r2SCAN molecular dynamics run on rearranged form of amorphous SiO2 with OH, then modified (added HF: 0.7 per nm²), recoil ejection of F from the surface, F atom 1.47 Å below the topmost atom, with 1 F-Si bond to the surface, 9.178 eV recoil along the outward surface normal, 1.45 nm² cell, 0 K, single trajectory (remark: a learned potential made the glass) finished: F height change z(5.75 fs) − z(0) = 0.54 Å, F height change z(12.3 fs) − z(0) = 1.07 Å, F height change z(18.69 fs) − z(0) = 1.50 Å, F height change z(27.52 fs) − z(0) = 2.00 Å, F height change z(38.02 fs) − z(0) = 2.52 Å, F height change z(50.02 fs) − z(0) = 3.05 Å
r2SCAN molecular dynamics run on 2×1 reconstructed (100) face of silicon with one OH and one hydrogen per dimer in a same-side arrangement along the row, after 1.7 OH groups per square nanometer are swapped for fluorine, recoil ejection of F from the surface, F atom 0.66 Å below the topmost atom, with 1 F-Si bond to the surface, 6.878 eV recoil along the outward surface normal, 1.18 nm² cell, 0 K, single trajectory finished: F height change z(6.72 fs) − z(0) = 0.53 Å, F height change z(14.71 fs) − z(0) = 1.06 Å, F height change z(23.7 fs) − z(0) = 1.55 Å, F height change z(34.2 fs) − z(0) = 2.02 Å, F height change z(47.7 fs) − z(0) = 2.53 Å, F height change z(62.7 fs) − z(0) = 3.04 Å